Calculated properties

compound & space group & theory & remark & net magnetic moment [μB per atom] \\
\hline
W$_3$P & I$\bar{4}$2m, #121 & r²SCAN & - & 0.00 \\
CaMg2P2 & P-3m1 & r²SCAN & - & 0.00 \\
Ga$_{15}$WSi$_8$Te$_8$ & C2, #5 & r2SCAN+rVV10 & the magnetic order is undecided & 0.03 \\
wolframite-type MoNiO$_4$ & - & HSE06 & - & 0.00 \\